First-principles data

formula, case, functional, remark, "baseline mean ICOHP per surviving Au–Au back bond, prior to modification, surface Au that goes on to bond 1 added F [eV]", post-modification mean ICOHP of surviving Au-Au back bonds at surface Au bonded to 1 added F [eV]
"F-adsorbed Au(100) (θ = 0.7 F/nm², initially adsorbate-free surface)", simulation cell with a 1.34 nm² cross-section parallel to the surface, r²SCAN+rVV10, from a provisional projection, -0.71, -0.65